Calculations on ordered Hf0.5Zr0.5O2(011) surface (Pmma, no. 51) with r2SCAN meta-GGA (remark: on (011), with the saddle 0.54 eV below the gas) yield an activation energy for H2O dissociation from the gas phase (this run's DFT functional) of 0.00 eV. With the study of a molecule's splitting in DFT (r2SCAN, on a path from the gas that only a learned potential relaxed), we obtain for Ga3RhO6(100) surface (P21/m, no. 11) (remark: on (100)) an activation energy for H2O dissociation from the gas phase (this run's DFT functional) of 0.00 eV. With the study of a molecule's splitting in DFT (r2SCAN, on a path from the gas that only a learned potential relaxed), we obtain for the (121) surface of Na2ZnNiO4 (P2/c) (remark: on (121)) an activation energy for H2O dissociation from the gas phase (this run's DFT functional) of 0.00 eV.